Computed values

Task: estimate the HSE06 result for a technetium-on-silicon substitution in β-Si3N4 (charge 0, spin 1/2, about Cs symmetry, nucleus: Si with 4 N at 1.70 to 1.74 Å, 3.01 Å from the atom with the most spin, mean of 2 alike) (remark: the isotropic part lacks core polarization).
Answer: ²⁹Si isotropic hf coupling (Axx + Ayy + Azz)/3 3.40 MHz and A_dip(²⁹Si) (A∥ = A_iso + 2A_dip) -0.53 MHz

Q: What does r2SCAN on HSE06 geometries give for P on C's site next to Sc on Si's site in 4H-SiC [P63mc] (4H polytype, charge +1, spin 1/2, on the quasi-cubic site of C and the quasi-cubic site of Si, about Cs symmetry, nucleus: Si with 4 C at 1.87 to 1.89 Å, 4.48 Å from the atom with the most spin, mean of 2 alike) (remark: the isotropic part lacks core polarization)?
A: The ²⁹Si isotropic hf coupling (Axx + Ayy + Azz)/3 is -6.27 MHz and the A_dip(²⁹Si) (A∥ = A_iso + 2A_dip) is -2.46 MHz.